DFT-r2SCAN run on cubic boron monophosphide (BP) (#216), Mn_B substitutional defect at a 30° Shockley partial with B core, Burgers vector 1/6⟨112⟩, line along ⟨110⟩, glide plane (111), core structure: glide set, with its core atoms paired along the line, one defect per 12.8 Å of line finished: nearest-neighbor distance of Mn at the dislocation core, charge state 0 = 2.10 Å, Löwdin charge on Mn at the dislocation core in charge state 0 = 0.94 e, Hirshfeld magnetic moment of Mn at the dislocation core in charge state 0 = 3.47 Bohr magnetons, distance of the lowest-energy site from the dislocation core centre, charge state 0 = 2.3 Å, excess Voronoi cell volume in the defect-free core at its preferred segregation site (charge state 0) = 3.5 %
DFT-r2SCAN run on Hf (P63/mmc), Mn on Hf's site at the I2 stacking fault on (0001) finished: nearest-neighbour distance of Mn at the site closest to the fault plane = 3.12 Å, nearest-neighbor distance of Mn far from the fault = 3.088 Å, relaxation volume at a bulk-like site far from the fault plane = -6.2 Å^3